alpha-quartz silicon(IV) oxide, substitutional Al on the Si site adjacent to substitutional Al on the Si site, ground-state configuration in each charge state by HSE06 (remark: not checked against measurements) → defect relaxation volume in charge state +1 at EF = E_VBM 22.3 Å^3, trace of the relaxation volume tensor for q = +1, EF at the CBM 39.1 Å^3
fluorine-assisted abstraction CH3OH* + F* → CH3O* + HF* on Rh(111) precovered with 9.9 F per nm², simulation cell of 1.01 nm² in the surface plane by rev-vdW-DF2 (remark: not checked against measurements; an adsorbed state may be short-lived) → reaction energy at infinite separation of the adsorbed species -0.50 eV